First-principles data

Calculations on a Zn atom (bonded to 4 O at 1.88 to 1.97 Å) in amorphous In-Zn-O with In:Zn = 1:5 (defect-free, quenched sample 4) with HSE06 on r2SCAN geometries (remark: such values missed their lab check; a learned potential made the glass) yield a ⁶⁷Zn NMR quadrupolar coupling parameter C_Q of -11.9 MHz.

Calculations on a surface O atom (bonded to H and 2 Zn; accepting an H bond from O; 0.2 Å above the adsorbate-free surface's top heavy atom) beside reacted ZnEt2 (split into C2H5Zn (on O) and C2H5 (on Zn)) on hydroxylated (0001) slab of wurtzite ZnO (bridging OH: 5.6 nm⁻²) (coverage 0.92 per nm²) with r2SCAN+rVV10 (remark: the slab has an unscreened polarization field; other products may be lower) yield a length of the O–H bond of 0.96 Å, a length of the O–Zn bond of 2.06 Å and a H···A hydrogen-bond length (accepted from O) of 1.97 Å.

With PBEsol with spin-orbit coupling, we obtain for a single ZrOI2 sheet adopting the NbOI2 crystal structure (relaxed from a polar start) (remark: not checked against measurements; it has no polar well) an energy of the valence band top at the Gamma point measured from the vacuum level above of -5.601 eV and an energy of the conduction band bottom at the zone centre with the top-side vacuum level set to zero of -4.734 eV.

Calculations on cubic RhAl (rhodium aluminide) (Pm-3m) (in tension along [100], other stresses relaxed) with r2SCAN (remark: past the first instability in r2SCAN) yield a volume strain ε_V in tension at ε = 57.5% of 24.0 %, a volume strain ε_V in tension at ε = 60% of 25.3 % and a volume strain ε_V in tension at ε = 62.5% of 26.6 %.